{"compound": "CaMnS2", "space_group": "R3m", "method": "DFT (PBEsol)", "remark": "not the ground state; doubtful", "CBM effective mass [m_e]": 3.08}